Calculations on a substitutional tungsten impurity at the niobium site (next to 4 C and 1 N) in tetragonal CNNb₂Zr₂ (#99) (1/8 substitution) with DFT (PBEsol) yield a density of states within about 0.4 eV of the Fermi level of 0.733 states/eV per atom. Calculations on a substitutional cadmium impurity at the calcium site in hexagonal CaHf₃N₄ (#194) (1/6 substitution) with HSE06 hybrid DFT (remark: doubtful: the cells may differ in a second way, such as a distortion that only some of them made, so their differences needn't come from the stated change) yield a density of states within about 0.4 eV of the Fermi level of 0.187 states/eV per atom. Calculations on a substitutional gallium impurity at the tin site in hexagonal Pt₂ScSn (#194) (1/8 substitution) with optB88-vdW yield a density of states within about 0.4 eV of the Fermi level of 0.459 states/eV per atom. Calculations on neutral antisite palladium on the zinc sublattice in tetragonal AuPd₂Zn (#123) (supercell size: 32 atoms) with r2SCAN+SOC yield a density of states within about 0.4 eV of the Fermi level of 0.312 states/eV per atom.